Task: estimate the r2SCAN result for LaPaN<sub>3</sub> (C2/m, No. 12).
Answer: formation energy -1.57 eV per atom

Q: What does r²SCAN+rVV10 give for CoMoTeO<sub>6</sub> (P2<sub>1</sub>2<sub>1</sub>2, No. 18)?
A: The density is 5.47 g/cm³, the energy above competing phases is 23 meV/atom and the cohesive energy is 5.00 eV/atom.

Task: estimate the PBE result for WS<sub>2</sub> (P31m, No. 157).
Answer: formation energy -0.63 eV per atom
In the lab, WS2 (P63/mmc) shows a formation enthalpy of -0.89619 eV/atom (298 K).

Q: What does r2SCAN give for PbLu<sub>2</sub>TiO<sub>6</sub> (P2<sub>1</sub>/m, No. 11)?
A: The computed band gap is 3.09 eV.